{"formula": "reaction Ru(C6H6)(chd)* → Ru(cyclo[CCHCHCHCHCH])(chd)* + H* on Ru(0001) precovered with 2.5 CN per nm²", "case": "1.59 nm² cell, chd: 1,3-cyclohexadiene", "xc": "r2SCAN+rVV10//rev-vdW-DF2", "remark": "this method puts whole depositions too far uphill", "energy change of the surface reaction, each species adsorbed on its own [eV]": -2.88}